DFT results

[hybrid DFT (HSE06)] In3GaTeSeS2 (space group Pm), 3 + 3 superlattice: calculated band gap = 1.4 eV
[DFT (r2SCAN)] Ir2SiGeP2 (space group No. 6), SL with (m, n) = (1, 1) (remark: doubtful: the gap is so narrow that the bands may be crossed or inverted): calculated band gap = 0.1 eV
[optB88-vdW] Zn2HfSnO6 (space group No. 146), SL with (m, n) = (2, 2): hole mass (harmonic mean over directions) = 2.983 m_e
[SCAN] Ag2AlGaO4 (space group No. 164), SL with (m, n) = (1, 1): calculated band gap = 1.4 eV
[SevenNet-0 (machine-learned potential)] In2Ga2P2AsSb (space group P-4), 2 + 2 superlattice: energy of formation = -0.2 eV/atom
[PET-OMat-S+D3(BJ) (machine-learned potential)] Y4C2SeS (space group No. 160), SL with (m, n) = (1, 1): bulk modulus = 103 GPa
[PET-OMAD-S+D3(BJ) (machine-learned potential)] CsKBa2Sb2 (space group P-3m1), 1 + 1 superlattice: elastic Debye temperature = 191.6 K
[hybrid DFT (HSE06)] ScZrP2 (space group No. 166): calculated band gap = 0.0 eV
[DFT (r2SCAN)] BaCaAg4Ge4 (space group No. 129), SL with (m, n) = (2, 2): calculated band gap = 0.0 eV
[DFT (r2SCAN)] Hf2B (space group R-3m): density of states within about 0.4 eV of the Fermi level = 0.533 states/eV per atom
[DFT (r2SCAN)] CaF2-type PtAl2: calculated band gap = 0.0 eV; vs experiment: band gap = 0 eV (a metal, no gap)
[PET-OMat-S (machine-learned potential)] Ni2SnTe2, freestanding sheet (remark: doubtful: it includes the strain energy of another functional's geometry): energy of formation = -0.2 eV/atom
[DFT (r2SCAN)] SrCdBiH (space group No. 129): onset of strong absorption (10 per μm) = 1.805 eV, reflectance at 589 nm = 44.62 %, extinction coefficient at 589 nm = 1.267, refractive index at 193 nm = 0.811, extinction coefficient at 193 nm = 1.799
[PET-OMat-S (machine-learned potential)] BaCaCu2AsSb (space group No. 51), SL with (m, n) = (1, 1): volume = 25 Å³/atom
[DFT (PBEsol)] AgGaSeS (space group Pmm2), 3 + 3 superlattice: volume = 23 Å³/atom
[hybrid DFT (HSE06)] Ti2Ru3BiSb (space group R3m), 1 + 1 superlattice: calculated band gap = 1.1 eV
[rSCAN] Cr4Fe2AlGa (space group Pmmm), 1 + 1 superlattice: calculated band gap = 0.0 eV
[SevenNet-l3i5 (machine-learned potential)] ZrNi2SiGe (space group No. 123), SL with (m, n) = (2, 2): energy of formation = -0.7 eV/atom
[DFT (PBEsol)] AlSb (space group No. 194): density of states within about 0.4 eV of the Fermi level = 0.374 states/eV per atom
[DFT (r2SCAN)] D022 NbAl3: density of states within about 0.4 eV of the Fermi level = 0.163 states/eV per atom
[EAM (force field)] NiPtCu6 (space group No. 129), SL with (m, n) = (2, 2): volume = 12 Å³/atom
[WC] ZrNiAuSi2 (space group No. 119) (remark: doubtful: it includes the strain energy of another functional's geometry): energy of formation = -0.6 eV/atom
[PET-MAD-S 1.6 (machine-learned potential)] Nb2Al3Pt3 (space group Pmmm), 1 + 1 superlattice: shear modulus (Hill average) = 53.56 GPa, Young's modulus (Hill average) = 146.7 GPa, Poisson's ratio (Hill average) = 0.370, longitudinal speed of sound in a polycrystal = 4.771 km/s, transverse speed of sound in a polycrystal = 2.169 km/s, elastic Debye temperature = 291.7 K
[BLYP] TaVSi4 (space group No. 123), SL with (m, n) = (1, 1): density of states within about 0.4 eV of the Fermi level = 0.360 states/eV per atom